First-principles data

According to Boltzmann equation in r2SCAN, ScSbO₄ (Cmmm) (temperature: 300) has an average κL at 300 K (BTE, r2SCAN) of 34.38 W m-1 K-1, a lowest directional κL at 300 K (r2SCAN, phonon BTE) of 20.11 W m-1 K-1, a κL,max/κL,min at 300 K (r2SCAN, BTE) of 2.61, a r2SCAN BTE mode-averaged phonon linewidth normalized by frequency at 300 K of 0.94 % and a Wigner coherence term as a fraction of the total lattice thermal conductivity at 300 K (r2SCAN, Boltzmann transport) of 0.78 %.
At the r2SCAN level, TaW₃ (Imma) shows a density ρ of 18.61 g/cc, an energy of cohesion of 8.06 eV per atom and a DOS at EF of 0.362 per eV per atom.
According to r2SCAN+rVV10, Ti2SeS3 (C2/m) has a bulk modulus K of 40 GPa.
According to TASK, MoSeS (P3̄m1) has a calculated direct–fundamental bandgap difference (TASK) of 0.75 eV.
According to r2SCAN, RbBa3Ca12Nb16O48 (Pmmm) has a formation energy per atom of -3.04 eV per atom.
At the PBEsol level, Sc₃B₄Se (P6̄m2) shows a formation energy per atom of -1.01 eV per atom.
According to r2SCAN with the gap of HSE06, with independent particles, NaSrCaGeN₃ (C2/m) has a film k at 193 nm of 1.17 and a refractive index n of the film at 193 nm of 2.22.
At the r2SCAN+U level, TlYNi₂O₇ (Imma) shows a volume per atom of 10.7 Å3/atom.
At the r2SCAN+rVV10 level, KTlSe (Pbcm) shows a volume per atom of 30.6 Å3/atom.
According to HSE06, wurtzite GaN (P63mc) has a net spin moment of 0.00 μ_B/atom.
According to r2SCAN, MnFeIrSi (P4/nmm) has a volume per atom of 12.2 Å3/atom.
According to AMSET without the carriers' screening of phonons (r2SCAN's bands fitted to HSE06's, with spin-orbit coupling), Ag₃Cu₈AuO₆ (P1̄) has an AMSET-calculated electron mobility μe at 600 K of 13 cm2/V·s, an n-type PF_max at 600 K calculated with AMSET of 8.9 μW/(cm K²), an AMSET thermopower at n = 10¹⁹ cm⁻³ and T = 600 K of -423 μV/K, a peak dimensionless figure of merit for electron carriers at 600 K with an assumed phonon thermal conductivity κph of 0.40, an electron drift mobility along the second-best axis at T = 600 K from AMSET of 12 cm2/V·s and an electron POP scattering rate at 600 K (undoped crystal) of 116.2 per ps.
At the r2SCAN level, YbTa2O6 (Pnma) (temperature: 300) shows a κL along the highest-κ direction at 300 K (r2SCAN, BTE) of 10.12 W m-1 K-1, a mean κ_lat at 300 K with no phonon–isotope scattering (r2SCAN phonon BTE) of 7.09 W m-1 K-1, a four-phonon (4ph) share of scattering among the phonons responsible for heat transport at 300 K from the Peierls–Boltzmann equation in r2SCAN of 4.3 %, a mean free path above which phonons carry half of the heat at 300 K (Boltzmann transport, r²SCAN) of 21.5 nm, an a-axis lattice thermal conductivity at 300 K (r2SCAN, phonon BTE) of 5.74 W m-1 K-1 and a lattice thermal conductivity along the b axis at 300 K (BTE, r2SCAN) of 10.12 W m-1 K-1.
According to r2SCAN, Pb₃As₂ (R3̄m) has a majority-minus-minority spin polarisation of the current of 0.00 %, a minimum plasma frequency over all directions of 2.47 eV, a highest Drude plasma frequency along any direction of 2.51 eV, a ρλ product of 56.1 10⁻¹⁶ Ω m², a resistivity times electron mean free path along the axis where the product is smallest of 52.3 10⁻¹⁶ Ω m² and a ρλ figure of merit along the least favorable axis of 58.2 10⁻¹⁶ Ω m².
At the r2SCAN level, Sr₄La₅C₁₈ (P4/mmm) shows a 633 nm reflectivity contrast between light polarizations of 20 points, a mean interband contribution to Im ε between 800 and 2500 nm of 2.9, an average C_abs/V of a small sphere in water (λ = 700–1350 nm) of 44.5 μm² per μm³ and an average C_abs/V of a small sphere in water (λ = 400–700 nm) of 14.5 μm² per μm³.
According to r2SCAN+rVV10, K₂ZrSb₂Se₆ (C2/m) has a net spin moment of 0.00 μ_B/atom.